Computed values

Q: What does r2SCAN meta-GGA give for La3MnAlS7 in No. 173?
A: The calculated E$_{g}$ is 2.13 eV.

Q: What does r2SCAN meta-GGA give for RuAsP in Pmn2$_{1}$?
A: The calculated E$_{g}$ is 0.60 eV.
As measured, RuAsP (phase not stated) has a band gap of 0.8 eV.

Task: estimate the r2SCAN+rVV10 result for Ba5P2O2 in Ima2.
Answer: calculated E$_{g}$ 1.41 eV

Q: What does r2SCAN+rVV10 give for AgSO$_{4}$·H$_{2}$O in P-1?
A: The calculated E$_{g}$ is 0.79 eV.